Calculated properties

Mo substituting for Cu at the Σ5 (210)[001] symmetric tilt grain boundary in fcc Cu, one Mo atom per 0.14 nm² of boundary, pulled along its normal at 0 K with the lateral lattice held, 30-site bicrystal 3.6 Å across at its narrowest with boundaries 12 Å apart, strain counted from the clean bicrystal's length, tension positive
functional: RPBE
σn at ε = 0%: -2.5 GPa
σn at ε = 3%: 2.6 GPa
σn at ε = 6%: 6.9 GPa
σn at ε = 9%: 10.3 GPa
σn at ε = 12%: 12.7 GPa
σn at ε = 15%: 14.3 GPa